Compound, Symmetry, Functional, Result
trigonal TaMo2Se2Te4, P3m1, rVV10, energy of formation -0.34 eV/atom
TiCuGa2, Cmcm, HSE06 hybrid DFT, calculated band gap 0.00 eV